First-principles data

| crystal | space group | system | observed | method | calculated electronic band gap [eV] |
|---|---|---|---|---|---|
| HfZrO4 | P-4m2 | -0.8% uniaxial strain along [110] | - | HSE06@PBE | 6.3 |
| WO₃ | Pm3̄m | +0.8% biaxial strain in the (110) plane | WO3 (P21/c): band gap = 2.8 eV (n-type) | HSEsol | 1.6 |
| TiVSi₂ | Cmmm | - | - | MS2 | 0.0 |
| YTaSe2Te2 | P-6m2 | on the lattice of YVSe2Te2 | - | r²SCAN | 0.0 |